{"formula": "rhombohedral Mg2Sc2Pt3", "sg": "R-3m", "xc": "DFT-r2SCAN", "average volume per atom [Å^3/atom]": 19}